Simulation summary

| crystal | space group | method | result |
|---|---|---|---|
| Li₄I₃Br | Pmn2₁ | r2SCAN+rVV10 | mean Bader charge (Li) 0.89 e; mean Bader charge (I) -0.89 e; mean Bader charge (Br) -0.92 e |
| CaMg₂Sb₂ | P3̄m1 | r2SCAN+rVV10 | mean Bader charge (Ca) 1.45 e; mean Bader charge (Mg) 1.56 e; mean Bader charge (Sb) -2.28 e |
| Cs₃TiS₃ | P2₁/c | r2SCAN+rVV10 | mean Bader charge (Cs) 0.78 e; mean Bader charge (Ti) 1.60 e; mean Bader charge (S) -1.32 e |
| Ag₂AuIn | I4̄m2 | r2SCAN | mean Bader charge (Ag) -0.01 e; mean Bader charge (Au) -0.61 e; mean Bader charge (In) 0.63 e |
| K₃TaO₄ | Fmm2 | r2SCAN | mean Bader charge (K) 0.84 e; mean Bader charge (Ta) 2.73 e; mean Bader charge (O) -1.31 e |
| Sc₈Fe₂Pt | C2/m | r2SCAN | mean Bader charge (Sc) 1.17 e; mean Bader charge (Fe) -3.02 e; mean Bader charge (Pt) -3.29 e |
| RbPbSb | Pnma | r2SCAN+rVV10 | mean Bader charge (Rb) 0.75 e; mean Bader charge (Pb) 0.15 e; mean Bader charge (Sb) -0.89 e |
| Mg2RhGa3 | P63/mmc | r2SCAN | mean Bader charge (Mg) 1.60 e; mean Bader charge (Rh) -1.71 e; mean Bader charge (Ga) -0.49 e |
| Sc₂Mg₃Zr | P4/mmm | r2SCAN | mean Bader charge (Sc) 0.95 e; mean Bader charge (Mg) 0.15 e; mean Bader charge (Zr) -2.34 e |
| Sc₃Zn | P6₃/mmc | r2SCAN | mean Bader charge (Sc) 0.97 e; mean Bader charge (Zn) -2.42 e |
| NbNiSn | P6₃/mmc | r2SCAN | mean Bader charge (Nb) 0.87 e; mean Bader charge (Ni) -0.58 e; mean Bader charge (Sn) -0.28 e |
| RbSrPS₄ | P2₁/m | r2SCAN+rVV10 | mean Bader charge (Rb) 0.84 e; mean Bader charge (Sr) 1.56 e; mean Bader charge (P) 1.61 e; mean Bader charge (S) -1.00 e |
| K2PtBr4 | P4/mmm | r2SCAN+rVV10 | mean Bader charge (K) 0.85 e; mean Bader charge (Pt) 0.32 e; mean Bader charge (Br) -0.50 e |
| Y₂Sc₂BiP | I4mm | r2SCAN | mean Bader charge (Y) 1.25 e; mean Bader charge (Sc) 1.00 e; mean Bader charge (Bi) -2.19 e; mean Bader charge (P) -2.31 e |
| Sc₄Mg₃Ni | P4/mmm | r2SCAN | mean Bader charge (Sc) 1.00 e; mean Bader charge (Mg) -0.52 e; mean Bader charge (Ni) -2.44 e |
| ScCo₅ | F4̄3m | r2SCAN | mean Bader charge (Sc) 1.55 e; mean Bader charge (Co) -0.31 e |
| C5H9N2O8Yb | C2221 | r2SCAN+rVV10 | mean Bader charge (N) -1.35 e; mean Bader charge (H) 0.28 e; mean Bader charge (Yb) 2.30 e; mean Bader charge (C) 1.64 e; mean Bader charge (O) -1.29 e |
| Ga₂PaBr₆ | R3̄ | r2SCAN+rVV10 | mean Bader charge (Ga) 0.70 e; mean Bader charge (Pa) 2.30 e; mean Bader charge (Br) -0.62 e |
| Mg₂RhGe₂ | P4/mbm | r2SCAN | mean Bader charge (Mg) 1.62 e; mean Bader charge (Rh) -1.03 e; mean Bader charge (Ge) -1.11 e |
| Tl₂In₂SnI₆ | C2/m | r2SCAN+rVV10 | mean Bader charge (Tl) 0.58 e; mean Bader charge (In) 0.63 e; mean Bader charge (Sn) 0.98 e; mean Bader charge (I) -0.57 e |
| osmium tetracarbonyl dichloride | C2/c | r2SCAN+rVV10 | mean Bader charge (Os) 1.34 e; mean Bader charge (C) 1.10 e; mean Bader charge (O) -1.14 e; mean Bader charge (Cl) -0.58 e |
| Hf₃Nb₃Ru₁₀B₄ | Amm2 | r2SCAN | mean Bader charge (Hf) 1.75 e; mean Bader charge (Nb) 1.28 e; mean Bader charge (Ru) -0.78 e; mean Bader charge (B) -0.33 e |
| CoCl2·H2O | Pna21 | r2SCAN+U+rVV10 | mean Bader charge (Co) 1.32 e; mean Bader charge (O) -1.24 e; mean Bader charge (H) 0.63 e; mean Bader charge (Cl) -0.67 e |
| La₂Pt₃SnGe₄ | P4̄m2 | r2SCAN | mean Bader charge (La) 1.61 e; mean Bader charge (Pt) -1.23 e; mean Bader charge (Sn) 0.19 e; mean Bader charge (Ge) 0.07 e |
| VWMn4 | F-43m | r2SCAN | mean Bader charge (V) 0.98 e; mean Bader charge (W) -0.16 e; mean Bader charge (Mn) -0.21 e |
| C₆H₄Cl₂O₂ | P2₁/c | r2SCAN+rVV10 | mean Bader charge (C) 0.24 e; mean Bader charge (H) 0.36 e; mean Bader charge (O) -1.20 e; mean Bader charge (Cl) -0.24 e |
| AuInS2 | P2/c | r2SCAN | mean Bader charge (Au) 0.19 e; mean Bader charge (In) 1.43 e; mean Bader charge (S) -0.81 e |
| C₂₀H₁₂CuN₂O₄ | C2/c | r2SCAN+rVV10 | mean Bader charge (N) -1.32 e; mean Bader charge (H) 0.09 e; mean Bader charge (Cu) 1.15 e; mean Bader charge (C) 0.26 e; mean Bader charge (O) -1.23 e |
| Li₂Ba₂SbP | P6̄m2 | r2SCAN+rVV10 | mean Bader charge (Li) 0.85 e; mean Bader charge (Ba) 1.28 e; mean Bader charge (Sb) -2.12 e; mean Bader charge (P) -2.15 e |
| NbRuAu | Cmcm | r2SCAN | mean Bader charge (Nb) 1.27 e; mean Bader charge (Ru) -0.80 e; mean Bader charge (Au) -0.47 e |
| HfPd₁₄In | P4/mmm | r2SCAN | mean Bader charge (Hf) 1.88 e; mean Bader charge (Pd) -0.20 e; mean Bader charge (In) 0.89 e |
| PtZn₂Al₆ | Immm | r2SCAN | mean Bader charge (Pt) -4.42 e; mean Bader charge (Zn) -2.56 e; mean Bader charge (Al) 1.59 e |